First-principles data

| Formula | Symmetry | Functional | Result |
|---|---|---|---|
| Li2PbPuCl8 | P-1 | r2SCAN+U | occupation n_6s per Pb atom 2.0; DOS-weighted average of E − E_VBM over occupied Pb 6s states -5.85 eV; occupation n_6p per Pb atom 1.2; occupation n_6d per Pu atom 2.2; occupation n_5f per Pu atom 4.8; DOS-weighted average of E − E_VBM over occupied Pu 5f states -2.07 eV |
| Cs2CaZnF6 | P-3m1 | r²SCAN | density of states effective mass for electrons 0.53 m0; 300 K effective density of conduction-band states NC 9.7e+18 cm^-3; energy difference between the first and second conduction bands 2.05 eV; hole effective mass 27 m0; hole density-of-states effective mass 32 m0; valence-band effective DOS at 300 K 4.6e+21 cm^-3 |